Calculated properties

* ScTlMo2O8 [P-3m1]: DFT (LDA) theoretical band gap 3.43 eV